We ran MACE-MPA-0 (machine-learned potential) on NaLaZr₂O₆ (space group I4̄2m, tetragonal) (remark: without LO-TO splitting) and found that its highest phonon wavenumber at q = 0 (without LO–TO splitting) is 754 cm-1.
We ran GFN1-xTB (tight binding) on Ga₄P₃Sb (space group Amm2, orthorhombic) (remark: without LO-TO splitting) and found that its highest phonon wavenumber at q = 0 (without LO–TO splitting) is 310 cm-1.
When Ca₂HfZrO₆ (space group P4/mmm, tetragonal) is calculated with MACE-MPA-0 (machine-learned potential) (remark: without LO-TO splitting), the highest phonon wavenumber at q = 0 (without LO–TO splitting) is 828 cm-1.
When wurtzite LaN (space group P6₃mc, hexagonal) is calculated with DFT-r2SCAN (remark: without LO-TO splitting), the highest phonon wavenumber at q = 0 (without LO–TO splitting) is 388 cm-1.
We ran PET-OMat-S+D3(BJ) (machine-learned potential) on a sheet of BN (remark: without LO-TO splitting) and found that its highest phonon wavenumber at q = 0 (without LO–TO splitting) is 1348 cm-1.
We ran MACE-MPA-0 (machine-learned potential) on V2SiN2S2 (space group P-6m2) (-2.4% biaxial strain in the (0001) plane) (remark: without LO-TO splitting) and found that its highest phonon wavenumber at q = 0 (without LO–TO splitting) is 831 cm-1.
When Pb3HfTi2O9 (space group P4/mmm) is calculated with DFT-PBEsol (remark: without LO-TO splitting), the highest phonon wavenumber at q = 0 (without LO–TO splitting) is 743 cm-1.
We ran PET-MAD-S 1.6+D3(BJ) (machine-learned potential) on cubic perovskite CsPbI₃ (2 GPa) (remark: without LO-TO splitting) and found that its highest phonon wavenumber at q = 0 (without LO–TO splitting) is 122 cm-1.